Mo(110) (clean surface), reaction [C5H4N]* + Mo(cht)(CO)3 → [C5H4N]Mo(cht)(CO)2* + CO (Mo(cht)(CO)3 = tricarbonyl(cycloheptatriene)molybdenum) at a full inhibitor layer of pyridine (bound by pyridine → C5H4N* + ½ H2; 4.6 per nm²), 10 Pa gas pressure, 1.54 nm² cell | transition-state theory on r2SCAN+rVV10 (remark: not checked against measurements; a higher saddle may lie on the way; a spectator ligand has slipped on or left its metal; from a constrained structure, not a true saddle; with estimated vibrations) | log10 of the net rate per site in s⁻¹ at 150 °C, for this reaction in the absence of competing ones: -46.8 | log10 of the net rate per site in s⁻¹ at 250 °C, for this reaction in the absence of competing ones: -38.6 | log10 of the net rate per site in s⁻¹ at 350 °C, for this reaction in the absence of competing ones: -33.0
reactant complex of the gas-phase reaction RuCp2 + Si(OH)4 → Ru(OSi(OH)3)Cp + CpH, singlet; second reactant: a molecular model of a silanol, in a model with no Si-H; surface modeled: silica | r2SCAN-D4//ωB97X-D3(BJ) (remark: not checked against measurements) | ΔH_298 with respect to the isolated reactants: -34.1 kJ mol⁻¹
dissociation of adsorbed Ta(CH3)3Cl2 into Ta(CH2)(CH3)2Cl2* and H* on Si-terminated TaSi2(10-12) | optB88-vdW//rev-vdW-DF2 (remark: the same calculation in rev-vdW-DF2 missed its lab check; the barrier may be too low, as DFT didn't follow the whole path) | activation barrier relative to the adsorbed reactant: 0.53 eV | ETS relative to the gas-phase reactant: -0.55 eV
fcc Ir(100) capped with a thin melt-quenched Ta layer, layer atom density 26 per nm², sample mean (N = 2), simulation cell area 118 Å² | r2SCAN (remark: not checked against measurements; a learned potential made the layer; so thin a layer can crystallize, which makes the result depend on the cell; the samples are probably one ordered structure) | k∥-conserving fraction of electron reflection: 0.63 | interband reflection probability of electrons: 0.31
Si3N4 (P63/m), β-Si3N4-type structure, in shear on (10-10) along [-12-10], other stresses relaxed | RPBE (remark: not checked against measurements; the crystal gives way abruptly) | shear strain (engineering) at peak stress: 25.8 %
C (Fd-3m), interstitial Na at the coherent twin boundary on (111), charge +1 | r2SCAN (remark: not checked against measurements) | segregation energy at the lowest-energy site in the fault (negative = bound): -3.078 eV
K2Mg5Sn3 (I4/mmm), cell and coordinates from the r²SCAN meta-GGA | LAK | ρ₀λ product along a (constant mean free path approximation): 35.9 ×10⁻¹⁶ Ω m² | ρλ along the c axis at constant λ: 701 ×10⁻¹⁶ Ω m² | ρ0λ from the directionally averaged conductivity in the constant-mean-free-path approximation: 52.5 ×10⁻¹⁶ Ω m²
gaseous Ga(dmae), name: (2-dimethylaminoethoxo)gallium | ωB97X-D3(BJ) | zero point energy (ZPE): 3.950 eV